DFT results

1. protolytic elimination of HBr from Ta(NH2)2Br3 + NH3 to form Ta(NH2)3Br2 in the gas phase: ωB97X-D3(BJ) Ta-Br distance (reacting bond in the first reactant) 2.48 Å, Ta-Br Mayer bond order (reacting bond in the first reactant) 1.03, Hirshfeld charge on the Ta in the first reactant 0.61 e, H-N distance (reacting bond in the second reactant) 1.01 Å, H-N Mayer bond order (reacting bond in the second reactant) 1.00